DFT results

## AlY3O6 [Pnnm, no. 58], (011)-oriented surface
r2SCAN meta-GGA results
γ_surf: 1.48 J m-2

## Mg4Fe3GaO16B4 [Pm, no. 6]
r2SCAN+U results
remark: without LO-TO splitting
highest-frequency Γ mode without LO–TO splitting: 1434 cm^-1